Relaxed structures from a DFT study of these cases:
- an O vacancy with added N near the interface of SiO2 on Si0.75Ge0.25(001) strained to Si
- an O vacancy near the interface of SiO2 on Si0.75Ge0.25(001) strained to Si

They can include metastable forms and reference structures, such as a clean host or a free molecule. Learned potentials proposed many of the starting structures, and made any amorphous part.

A periodic cell (Ge20H6NO68Si113, net moment 1 μB), relaxed in r2SCAN:
208
Lattice="10.8886 0 0 0 10.8886 0 0.5327 0.1803 30.2467" pbc="T T T"
O 8.34 2.708 0.24
O 2.827 8.191 0.151
Si 4.412 4.11 0.634
Si 1.67 7.095 0.592
Si 3.942 9.315 0.633
Si 1.296 1.269 0.703
Si 7.463 7.376 0.746
Si 9.153 9.102 0.737
Si 7.261 1.568 0.757
Si 9.46 3.774 0.826
Si 2.824 5.411 1.843
Si 5.594 8.199 1.935
Si 2.838 0.036 1.97
Si 5.696 2.769 2.048
Si 8.336 5.523 1.95
Si 0.107 8.202 1.955
Si 8.302 10.848 2.086
Si 0.06 2.6 2.168
Si 4.23 1.401 3.316
Si 1.514 4.064 3.31
Si 4.218 6.772 3.252
Si 1.48 9.551 3.335
Si 7.016 4.152 3.384
Si 9.711 6.804 3.361
Si 6.864 9.549 3.399
Si 9.625 1.274 3.51
Si 2.883 8.17 4.642
Si 2.893 2.755 4.699
Ge 0.149 5.409 4.745
Ge 5.552 5.445 4.733
Si 8.311 8.185 4.698
Si 8.324 2.756 4.766
Ge 0.138 10.819 4.833
Ge 5.521 10.909 4.779
Ge 1.537 1.392 6.14
Si 4.21 4.072 6.142
Ge 1.546 6.832 6.113
Ge 6.961 6.839 6.135
Si 4.166 9.5 6.128
Ge 6.944 1.411 6.161
Si 9.674 4.06 6.165
Si 9.624 9.473 6.178
Si 0.144 2.729 7.538
Si 5.566 2.755 7.542
Si 2.882 5.441 7.513
Si 8.319 5.429 7.514
Si 5.557 8.194 7.511
Si 11.018 8.151 7.52
Si 2.858 10.868 7.525
Si 8.307 10.887 7.526
Si 4.202 1.377 8.862
Si 9.656 1.373 8.889
Si 1.53 4.073 8.875
Si 6.965 4.085 8.896
Si 4.21 6.825 8.878
Si 9.671 6.787 8.875
Si 1.488 9.509 8.882
Si 6.933 9.537 8.874
Si 8.309 8.164 10.2
Si 2.891 2.739 10.251
Si 8.336 2.75 10.275
Ge 5.566 5.443 10.269
Ge 11.037 5.409 10.267
Si 2.86 8.178 10.258
Ge 5.546 10.906 10.257
Ge 11.002 10.869 10.277
Si 4.184 9.54 11.647
Si 9.607 9.478 11.625
Ge 1.549 1.37 11.661
Ge 6.926 1.416 11.675
Si 4.214 4.074 11.676
Si 9.702 4.061 11.696
Ge 1.537 6.787 11.699
Ge 6.972 6.838 11.662
Si 8.34 5.439 13.031
Si 10.956 8.137 13.001
Si 5.564 8.231 12.997
Si 8.233 10.817 12.978
Si 11.075 2.706 13.066
Si 5.55 2.787 13.108
Si 2.929 5.41 13.113
Si 2.882 10.886 13.082
Si 9.633 1.268 14.234
Si 1.457 9.45 14.321
Si 4.201 1.414 14.439
Si 7.003 4.13 14.432
Si 4.297 6.878 14.394
Si 9.58 6.861 14.427
Si 6.853 9.563 14.434
Si 1.519 4.084 14.47
Si 8.357 2.634 15.628
Si 10.95 10.786 15.603
Si 2.818 8.148 15.705
Ge 10.965 5.484 15.75
Ge 5.898 5.768 15.807
Si 8.267 8.268 15.804
Ge 5.532 10.975 15.909
O 1.08 0.961 16.336
Si 2.721 3.585 16.493
Si 9.993 3.655 16.91
Si 1.77 6.526 17.039
Si 7.302 1.189 17.127
Si 3.967 9.604 17.101
Si 9.448 9.786 17.089
Si 4.503 4.631 17.195
N 2.88 5.237 17.239
Si 0.663 2.021 17.493
Ge 7.019 7.179 17.548
O 8.363 10.918 17.631
O 2.094 2.723 17.759
H 3.028 10.49 17.846
H 9.525 4.046 18.246
O 6.847 2.104 18.404
O 1.169 7.184 18.419
O 10.04 8.961 18.386
O 5.233 4.259 18.592
Si 5.369 8.563 18.614
O 10.979 1.175 18.748
Si 6.47 3.44 19.233
O 9.674 6.436 19.244
Si 10.712 7.688 19.153
O 7.73 4.455 19.372
Si 8.107 6.043 19.468
O 5.942 9.854 19.482
O 4.743 7.53 19.738
Si 10.87 1.256 20.356
O 11.13 8.184 20.634
O 5.958 2.985 20.675
O 9.303 1.222 20.804
O 0.706 2.617 20.803
O 7.81 6.423 21.034
Si 5.642 10.383 20.992
O 0.697 10.821 20.973
O 4.636 0.753 21.084
O 3.313 2.992 21.185
Si 4.559 7.641 21.351
Si 4.738 2.318 21.492
O 1.605 4.959 21.597
Si 10.961 9.464 21.605
O 7.037 10.866 21.625
Si 1.818 3.34 21.721
O 3.032 7.259 21.708
O 4.947 9.155 21.794
O 9.371 9.705 21.842
Si 8.593 0.237 21.887
O 5.509 6.618 22.152
Si 7.019 6.126 22.427
Si 2.318 6.067 22.535
O 7.012 4.557 22.861
O 5.182 2.552 23.035
O 0.798 9.183 23.013
O 1.556 2.781 23.214
O 8.753 0.911 23.337
O 3.458 5.252 23.345
O 1.305 6.687 23.623
O 7.629 6.986 23.656
Si 6.213 3.52 23.835
H 2.01 3.173 23.966
Si 0.643 8.058 24.162
O 9.985 7.761 24.433
O 7.215 2.573 24.676
Si 8.077 1.205 24.764
O 5.361 4.408 24.89
Si 3.918 5.125 24.878
Si 8.568 7.239 24.949
O 7.15 10.816 25.178
O 2.765 4.182 25.531
O 1.326 8.571 25.518
O 4.014 6.58 25.562
O 9.294 1.436 25.801
O 8.744 5.835 25.755
O 7.968 8.388 25.931
O 5.436 8.821 25.954
H 2.787 10.579 26.019
Si 6.872 9.559 26.171
O 0.75 2.693 26.375
Si 2.117 9.43 26.638
Si 4.523 7.665 26.653
Si 2.028 3.571 26.832
Si 10.153 2.25 26.891
O 9.364 3.632 27.23
Si 8.969 5.209 27.231
O 3.233 8.419 27.281
O 3.099 2.627 27.587
O 5.274 4.16 27.649
O 6.916 10.181 27.671
O 1.614 4.806 27.778
O 5.377 6.839 27.765
O 1.076 9.976 27.753
O 5.361 1.455 27.965
O 7.589 5.375 28.047
O 10.17 6.053 27.95
O 10.366 1.222 28.133
Si 4.556 2.827 28.251
Si 6.007 5.453 28.326
Si 6.146 0.248 28.725
Si 0.584 5.543 28.779
Si 11.029 10.78 28.798
O 9.917 9.761 29.406
O 1.395 6.74 29.501
O 5.095 10.217 29.544
H 7.709 7.328 29.558
O 7.219 0.957 29.696
O 4.42 3.12 29.84
O 10.941 4.455 29.841
O 5.764 5.37 29.933
H 2.346 2.4 29.964
O 0.988 0.324 30.101

A periodic cell (Ge20H6NO68Si113, charge +1), relaxed in r2SCAN:
208
Lattice="10.8886 0 0 0 10.8886 0 0.5327 0.1803 30.2467" pbc="T T T"
O 8.337 2.713 0.24
O 2.822 8.195 0.154
Si 4.406 4.111 0.628
Si 1.664 7.099 0.584
Si 3.938 9.32 0.627
Si 1.289 1.27 0.696
Si 7.257 1.571 0.749
Si 7.457 7.378 0.739
Si 9.146 9.104 0.729
Si 9.458 3.778 0.82
Si 2.819 5.415 1.837
Si 8.331 5.527 1.944
Si 0.1 8.206 1.949
Si 5.589 8.202 1.929
Si 2.833 0.042 1.965
Si 5.691 2.772 2.043
Si 8.298 10.851 2.08
Si 0.057 2.604 2.164
Si 4.211 6.777 3.244
Si 4.224 1.407 3.31
Si 1.509 4.069 3.304
Si 1.474 9.556 3.326
Si 7.01 4.157 3.376
Si 9.705 6.809 3.354
Si 6.858 9.553 3.39
Si 9.62 1.279 3.503
Si 2.876 8.175 4.635
Si 2.886 2.762 4.696
Ge 0.143 5.414 4.737
Ge 5.545 5.45 4.725
Si 8.305 8.191 4.691
Si 8.319 2.763 4.76
Ge 0.132 10.823 4.825
Ge 5.515 10.914 4.77
Ge 1.528 1.397 6.132
Si 4.205 4.082 6.136
Ge 1.537 6.837 6.104
Ge 6.955 6.843 6.125
Si 4.16 9.505 6.117
Ge 6.936 1.417 6.15
Si 9.668 4.067 6.158
Si 9.618 9.48 6.17
Si 0.137 2.737 7.533
Si 5.561 2.763 7.533
Si 8.314 5.438 7.507
Si 2.874 5.451 7.51
Si 5.549 8.199 7.503
Si 11.009 8.156 7.514
Si 2.851 10.872 7.516
Si 8.301 10.896 7.518
Si 4.195 1.384 8.846
Si 9.649 1.377 8.884
Si 1.524 4.079 8.867
Si 6.96 4.093 8.884
Si 4.207 6.834 8.875
Si 9.665 6.793 8.87
Si 1.482 9.512 8.872
Si 6.933 9.536 8.859
Si 2.889 2.743 10.242
Si 8.303 8.171 10.201
Ge 5.538 10.911 10.241
Si 8.332 2.766 10.269
Ge 11.032 5.415 10.263
Ge 5.565 5.452 10.26
Si 2.847 8.184 10.258
Ge 10.995 10.87 10.268
Ge 1.537 1.382 11.644
Si 4.198 9.54 11.635
Si 9.609 9.481 11.621
Ge 6.932 1.397 11.653
Si 4.206 4.084 11.66
Si 9.699 4.068 11.692
Ge 1.534 6.786 11.697
Ge 6.969 6.84 11.659
Si 8.341 5.447 13.033
Si 10.954 8.138 13.001
Si 5.557 8.229 13.003
Si 8.239 10.822 12.982
Si 11.066 2.708 13.064
Si 5.575 2.827 13.093
Si 2.93 5.414 13.114
Si 2.847 10.879 13.075
Si 9.637 1.268 14.241
Si 4.368 1.272 14.316
Si 1.453 9.437 14.336
Si 4.298 6.871 14.401
Si 9.587 6.859 14.43
Si 6.868 9.55 14.421
Si 1.534 4.066 14.459
Si 7.02 4.142 14.453
Si 8.368 2.635 15.637
Si 10.958 10.791 15.611
Si 2.82 8.138 15.71
Ge 10.975 5.469 15.754
Ge 5.906 5.777 15.817
Si 8.274 8.265 15.828
Ge 5.548 10.953 15.965
O 1.092 0.972 16.331
Si 2.72 3.589 16.516
Si 10 3.649 16.927
Si 1.774 6.519 17.049
Si 7.329 1.199 17.149
Si 3.952 9.585 17.12
Si 9.465 9.787 17.107
Si 4.519 4.625 17.203
N 2.894 5.232 17.23
Si 0.666 2.011 17.509
Ge 7.026 7.176 17.57
O 8.378 10.921 17.641
O 2.091 2.726 17.774
H 3.022 10.493 17.846
H 9.528 4.056 18.256
O 6.854 2.107 18.413
O 1.176 7.171 18.426
O 10.059 8.953 18.388
O 5.245 4.258 18.598
Si 5.368 8.558 18.635
O 10.985 1.152 18.751
O 9.68 6.434 19.249
Si 10.724 7.683 19.171
Si 6.477 3.44 19.253
O 7.739 4.452 19.377
Si 8.118 6.038 19.492
O 5.934 9.859 19.48
O 4.741 7.522 19.745
Si 10.88 1.249 20.366
O 11.142 8.183 20.644
O 5.961 2.982 20.686
O 9.312 1.218 20.805
O 0.719 2.616 20.786
O 7.815 6.421 21.047
Si 5.644 10.384 21
O 0.709 10.817 20.981
O 4.639 0.754 21.088
O 3.318 2.993 21.184
Si 4.557 7.636 21.364
Si 4.738 2.317 21.506
O 1.607 4.958 21.595
Si 10.971 9.463 21.621
O 7.046 10.862 21.616
Si 1.821 3.34 21.719
O 3.03 7.258 21.713
O 4.951 9.151 21.794
O 9.379 9.704 21.844
Si 8.599 0.234 21.893
O 5.511 6.612 22.154
Si 7.019 6.123 22.444
Si 2.316 6.063 22.541
O 7.013 4.553 22.867
O 5.182 2.55 23.046
O 0.805 9.179 23.027
O 1.551 2.772 23.205
O 8.752 0.913 23.339
O 3.459 5.249 23.347
O 1.3 6.681 23.626
O 7.626 6.989 23.665
Si 6.214 3.519 23.847
H 1.997 3.16 23.966
Si 0.643 8.052 24.174
O 9.982 7.761 24.437
O 7.215 2.571 24.684
Si 8.076 1.202 24.769
O 5.361 4.411 24.896
Si 3.915 5.124 24.883
Si 8.567 7.238 24.959
O 7.15 10.811 25.174
O 2.763 4.176 25.529
O 1.327 8.558 25.53
O 4.007 6.578 25.567
O 9.292 1.429 25.807
O 8.74 5.831 25.757
O 7.968 8.386 25.94
O 5.435 8.818 25.949
H 2.78 10.577 26.015
Si 6.869 9.557 26.17
O 0.746 2.692 26.372
Si 2.118 9.428 26.641
Si 4.522 7.666 26.653
Si 2.023 3.569 26.829
Si 10.152 2.249 26.893
O 9.362 3.63 27.235
Si 8.964 5.205 27.234
O 3.237 8.424 27.287
O 3.09 2.626 27.591
O 5.264 4.163 27.651
O 6.91 10.181 27.67
O 1.609 4.807 27.774
O 5.377 6.842 27.767
O 1.078 9.976 27.759
O 5.358 1.459 27.964
O 10.162 6.053 27.955
O 10.368 1.226 28.138
O 7.584 5.37 28.051
Si 4.549 2.828 28.249
Si 6.003 5.454 28.324
Si 6.142 0.251 28.719
Si 0.581 5.545 28.773
Si 11.027 10.78 28.797
O 9.911 9.761 29.402
O 1.392 6.743 29.497
O 5.09 10.224 29.544
H 7.701 7.328 29.552
O 7.215 0.958 29.694
O 4.413 3.119 29.842
O 10.945 4.46 29.845
O 5.759 5.372 29.934
H 2.335 2.399 29.954
O 0.976 0.318 30.112

A periodic cell (Ge20H6NO68Si113, charge +1), relaxed in r2SCAN:
208
Lattice="10.8886 0 0 0 10.8886 0 0.5327 0.1803 30.2467" pbc="T T T"
O 8.351 2.7 0.249
O 2.837 8.189 0.155
Si 4.419 4.114 0.626
Si 1.678 7.096 0.595
Si 3.957 9.312 0.627
Si 1.301 1.269 0.709
Si 9.163 9.092 0.744
Si 7.27 1.557 0.754
Si 9.465 3.771 0.835
Si 7.476 7.365 0.757
Si 2.834 5.408 1.844
Si 5.605 8.194 1.935
Si 2.845 0.027 1.971
Si 5.702 2.764 2.042
Si 8.344 5.513 1.967
Si 0.118 8.195 1.967
Si 8.312 10.84 2.088
Si 0.073 2.602 2.176
Si 4.238 1.395 3.317
Si 1.526 4.062 3.316
Si 4.232 6.764 3.251
Si 1.496 9.538 3.347
Si 7.023 4.136 3.391
Si 9.724 6.795 3.373
Si 6.876 9.539 3.401
Si 9.639 1.264 3.51
Si 2.902 2.75 4.705
Ge 5.56 5.435 4.735
Si 2.903 8.154 4.651
Si 8.322 8.177 4.705
Si 8.338 2.74 4.772
Ge 0.164 5.398 4.756
Ge 0.148 10.809 4.837
Ge 5.532 10.899 4.78
Ge 1.547 1.381 6.144
Si 4.222 4.067 6.148
Ge 1.57 6.809 6.125
Ge 6.972 6.826 6.137
Si 4.186 9.484 6.135
Ge 6.959 1.392 6.167
Si 9.69 4.042 6.172
Si 9.637 9.462 6.187
Si 5.578 2.743 7.537
Si 2.898 5.419 7.544
Si 8.333 5.415 7.51
Si 0.155 8.138 7.516
Si 5.576 8.178 7.526
Si 2.873 10.857 7.522
Si 8.319 10.871 7.544
Si 0.155 2.708 7.555
Si 4.22 1.359 8.856
Si 9.663 1.357 8.915
Si 1.553 4.025 8.905
Si 6.975 4.07 8.885
Si 4.221 6.824 8.903
Si 9.703 6.765 8.858
Si 1.504 9.504 8.881
Si 6.954 9.514 8.898
Si 8.369 8.142 10.197
Si 2.909 2.666 10.29
Si 8.325 2.739 10.285
Ge 5.582 5.417 10.266
Ge 11.052 5.383 10.26
Si 2.874 8.203 10.278
Ge 11.019 10.841 10.298
Ge 5.555 10.899 10.262
Ge 7.023 6.811 11.62
Ge 1.56 1.286 11.739
Ge 6.921 1.401 11.693
Si 4.239 4.03 11.67
Si 9.709 4.04 11.685
Ge 1.537 6.79 11.67
Si 9.642 9.456 11.662
Si 4.182 9.581 11.69
Si 5.657 8.27 12.9
Si 2.943 5.416 13.032
Si 8.354 5.413 13.03
Si 8.262 10.816 12.981
Si 5.54 2.745 13.146
Si 11.068 2.684 13.06
Si 10.987 8.092 13.058
Si 2.876 10.809 13.272
Si 4.463 6.819 14.193
Si 9.691 1.2 14.269
Si 1.558 4.078 14.394
Si 7.061 4.054 14.416
Si 6.88 9.561 14.413
Si 9.551 6.854 14.455
Si 1.484 9.222 14.549
Si 4.155 1.47 14.61
Si 8.393 2.571 15.658
Ge 10.906 5.349 15.696
Ge 5.954 5.719 15.701
Si 10.964 10.7 15.714
Si 3.194 7.822 15.841
Si 8.259 8.305 15.829
Ge 5.544 10.921 15.888
Si 3.006 3.097 15.992
O 1.097 0.938 16.34
Si 4.199 4.888 16.89
Si 10.002 3.586 17
N 3.098 6.312 16.976
Si 7.196 1.227 17.134
Si 1.441 6.48 17.136
Si 3.976 9.591 17.113
Si 9.352 9.856 17.19
Si 0.805 2.054 17.483
O 2.279 2.757 17.482
Ge 6.915 7.214 17.472
H 2.879 10.444 17.641
O 8.292 0.128 17.708
O 6.537 2.204 18.271
H 9.528 4.026 18.323
O 4.856 4.357 18.308
O 0.94 7.299 18.41
O 9.832 9.041 18.537
Si 5.338 8.589 18.662
O 11.197 1.252 18.795
Si 6.106 3.588 19.017
O 7.424 4.545 19.124
O 9.513 6.446 19.227
Si 10.492 7.741 19.244
Si 7.918 6.078 19.393
O 5.986 9.852 19.501
O 4.764 7.545 19.792
Si 10.858 1.268 20.38
O 5.619 3.234 20.494
O 9.261 1.169 20.698
O 11.006 8.167 20.704
O 4.634 0.829 20.94
O 0.544 2.659 20.929
O 7.659 6.388 20.971
Si 5.616 10.441 20.978
O 0.653 10.816 21
O 3.122 2.912 21.297
Si 4.624 2.375 21.428
Si 4.527 7.705 21.4
O 1.546 5.004 21.61
O 6.99 10.925 21.647
O 2.998 7.288 21.708
Si 10.9 9.479 21.662
Si 1.669 3.383 21.832
O 4.862 9.248 21.782
Si 8.556 0.273 21.869
O 9.313 9.729 21.893
O 5.478 6.73 22.257
Si 6.97 6.143 22.43
Si 2.293 6.095 22.547
O 6.951 4.57 22.831
O 5.206 2.541 22.928
O 0.773 9.201 23.044
O 8.755 1.001 23.284
O 1.36 2.919 23.34
O 3.434 5.254 23.327
O 7.69 6.968 23.616
O 1.316 6.716 23.661
Si 6.18 3.506 23.797
H 1.844 3.299 24.082
Si 0.646 8.081 24.205
O 9.997 7.768 24.48
O 7.178 2.569 24.65
Si 8.081 1.227 24.732
O 5.307 4.358 24.861
Si 3.893 5.127 24.866
Si 8.572 7.226 24.95
O 7.187 10.808 25.132
O 2.723 4.216 25.531
O 4.035 6.582 25.541
O 1.342 8.614 25.539
O 9.296 1.463 25.767
O 8.732 5.821 25.754
O 7.946 8.371 25.915
O 5.431 8.839 25.931
Si 6.875 9.567 26.142
H 2.823 10.599 26.068
O 0.753 2.695 26.398
Si 4.539 7.669 26.637
Si 2.145 9.446 26.67
Si 2.03 3.576 26.846
Si 10.149 2.247 26.887
O 9.36 3.625 27.238
Si 8.975 5.203 27.234
O 3.251 8.409 27.285
O 3.123 2.633 27.565
O 5.296 4.166 27.642
O 6.921 10.195 27.64
O 5.403 6.845 27.743
O 1.635 4.799 27.815
O 1.107 9.979 27.792
O 10.187 6.047 27.935
O 5.377 1.46 27.967
O 10.345 1.196 28.112
O 7.606 5.381 28.066
Si 4.575 2.834 28.241
Si 6.021 5.461 28.322
Si 6.16 0.246 28.714
Si 0.589 5.547 28.787
Si 11.024 10.778 28.807
O 9.923 9.745 29.413
O 1.392 6.748 29.511
O 5.113 10.209 29.538
H 7.728 7.312 29.569
O 7.236 0.943 29.693
O 4.427 3.129 29.831
O 10.935 4.466 29.853
O 5.761 5.383 29.929
H 2.368 2.386 29.966
O 0.952 0.347 30.122

A periodic cell (Ge20H6NO68Si113, charge +1), relaxed in r2SCAN:
208
Lattice="10.8886 0 0 0 10.8886 0 0.5327 0.1803 30.2467" pbc="T T T"
O 2.803 8.215 0.142
O 8.31 2.727 0.237
Si 4.409 4.123 0.628
Si 1.647 7.118 0.582
Si 3.926 9.335 0.614
Si 1.28 1.299 0.698
Si 9.142 9.123 0.744
Si 7.243 1.576 0.755
Si 9.426 3.797 0.82
Si 7.447 7.399 0.752
Si 2.808 5.431 1.828
Si 5.571 8.224 1.931
Si 2.823 0.06 1.96
Si 8.31 5.544 1.96
Si 0.093 8.223 1.964
Si 5.68 2.785 2.053
Si 8.29 10.871 2.093
Si 10.921 2.624 2.16
Si 4.19 6.799 3.248
Si 4.205 1.424 3.316
Si 1.486 4.092 3.297
Si 1.463 9.584 3.339
Si 6.986 4.177 3.397
Si 9.689 6.829 3.366
Si 6.84 9.574 3.395
Si 9.603 1.308 3.518
Si 2.861 8.2 4.647
Si 2.859 2.784 4.691
Ge 0.129 5.433 4.744
Ge 5.514 5.475 4.742
Si 8.284 8.214 4.697
Ge 5.498 0.046 4.778
Si 8.301 2.787 4.779
Ge 0.119 10.855 4.84
Si 4.158 4.101 6.144
Ge 1.518 6.861 6.115
Ge 6.929 6.875 6.138
Si 4.145 9.531 6.134
Ge 1.512 1.437 6.155
Ge 6.914 1.437 6.166
Si 9.649 4.098 6.176
Si 9.595 9.509 6.176
Si 5.524 2.787 7.531
Si 2.834 5.467 7.532
Si 8.288 5.472 7.518
Si 5.533 8.229 7.527
Si 10.985 8.182 7.513
Si 2.842 10.909 7.529
Si 8.277 10.915 7.536
Si 11 2.773 7.561
Si 4.18 1.419 8.88
Si 9.621 1.406 8.9
Si 1.463 4.133 8.926
Si 6.919 4.117 8.874
Si 4.188 6.84 8.88
Si 9.624 6.849 8.884
Si 1.465 9.54 8.861
Si 6.908 9.571 8.901
Si 2.83 8.2 10.228
Si 8.28 8.209 10.25
Ge 5.539 0.068 10.286
Si 2.861 2.791 10.258
Si 8.264 2.784 10.26
Ge 5.563 5.475 10.279
Ge 10.932 5.481 10.323
Ge 10.977 10.883 10.262
Ge 1.507 1.401 11.632
Si 4.175 9.532 11.609
Ge 6.925 1.462 11.736
Si 4.202 4.117 11.68
Si 9.519 4.13 11.714
Ge 1.473 6.886 11.701
Ge 6.959 6.853 11.714
Si 9.59 9.541 11.664
Si 10.962 2.773 12.934
Si 2.888 5.494 13.037
Si 5.569 8.274 13.005
Si 2.862 10.865 12.998
Si 5.529 2.834 13.149
Si 10.915 8.222 13.077
Si 8.282 10.898 13.064
Si 8.195 5.452 13.227
Si 9.638 1.452 14.331
Si 1.475 4.072 14.257
Si 4.167 7.002 14.345
Si 4.257 1.277 14.373
Si 1.419 9.616 14.371
Si 6.914 9.56 14.441
Si 9.639 6.828 14.503
Si 6.736 4.18 14.711
Si 2.722 2.541 15.532
Si 11.105 0.227 15.694
Si 2.767 8.282 15.706
Si 8.324 2.74 15.796
Ge 11.14 5.441 15.762
Si 8.305 8.258 15.817
Ge 5.629 10.945 15.93
Ge 5.251 5.846 16.117
O 1.4 1.492 16.387
Si 10.014 3.796 17.032
Si 2.006 6.485 17
N 3.439 5.457 17.089
Si 3.968 9.686 17.111
Si 9.591 9.821 17.088
Si 7.381 1.144 17.234
Si 3.437 3.778 17.414
Ge 6.856 7.23 17.512
O 8.475 10.882 17.684
Si 0.827 2.406 17.756
H 3.038 10.649 17.773
O 4.919 3.486 18.038
O 2.146 3.216 18.31
O 10.28 8.904 18.253
H 9.57 4.217 18.368
O 1.22 6.924 18.4
O 6.92 1.929 18.59
Si 5.316 8.625 18.649
O 11.167 1.278 18.769
Si 6.215 3.325 19.025
O 7.318 4.53 18.987
O 9.537 6.447 19.065
Si 10.751 7.55 19.056
Si 7.95 6.031 19.311
O 5.962 9.874 19.501
O 4.692 7.573 19.747
Si 10.874 1.194 20.379
O 5.652 3.223 20.516
O 11.104 8.049 20.553
O 9.287 1.103 20.721
O 7.768 6.262 20.914
O 0.674 10.703 20.883
O 4.663 0.81 20.985
O 0.586 2.557 20.972
Si 5.627 10.411 21.002
O 3.162 2.898 21.302
Si 4.532 7.669 21.368
Si 4.658 2.359 21.457
Si 10.93 9.34 21.517
O 1.55 4.937 21.672
O 3.025 7.223 21.725
O 9.338 9.596 21.744
O 7.018 10.846 21.671
O 4.87 9.206 21.786
Si 8.597 0.147 21.855
Si 1.702 3.316 21.861
O 5.543 6.683 22.137
Si 7.031 6.099 22.363
Si 2.327 6.036 22.579
O 6.992 4.542 22.817
O 0.769 9.088 22.923
O 5.231 2.526 22.953
O 8.836 0.808 23.3
O 3.493 5.209 23.338
O 1.432 2.823 23.368
O 7.727 6.956 23.546
O 1.364 6.67 23.703
Si 6.237 3.482 23.793
H 1.899 3.228 24.107
Si 0.663 8.054 24.161
O 10.02 7.736 24.477
O 7.276 2.529 24.571
Si 8.135 1.163 24.711
O 5.374 4.321 24.877
Si 3.954 5.088 24.879
Si 8.576 7.21 24.908
O 7.184 10.801 25.15
O 4.091 6.553 25.532
O 1.357 8.688 25.452
O 2.774 4.196 25.552
O 9.341 1.428 25.749
O 8.704 5.804 25.718
O 7.936 8.354 25.869
O 5.423 8.839 25.948
Si 6.875 9.552 26.146
H 2.855 10.615 26.111
O 0.762 2.713 26.394
Si 4.536 7.656 26.637
Si 2.14 9.451 26.644
Si 10.16 2.247 26.87
Si 2.044 3.579 26.859
O 9.343 3.614 27.2
Si 8.963 5.195 27.199
O 3.215 8.372 27.248
O 3.118 2.623 27.591
O 5.285 4.17 27.646
O 6.929 10.178 27.649
O 1.643 4.804 27.823
O 5.391 6.849 27.762
O 1.077 9.959 27.759
O 10.186 6.04 27.88
O 5.388 1.463 27.955
O 7.603 5.382 28.047
O 10.356 1.211 28.107
Si 4.578 2.83 28.248
Si 6.02 5.463 28.324
Si 6.157 0.242 28.708
Si 0.572 5.558 28.768
Si 11.029 10.783 28.789
O 9.917 9.774 29.415
O 1.355 6.769 29.501
O 5.089 10.217 29.52
H 7.7 7.346 29.563
O 7.217 0.939 29.704
O 4.438 3.122 29.838
O 10.892 4.491 29.833
O 5.769 5.38 29.932
H 2.338 2.448 29.979
O 0.99 0.353 30.083
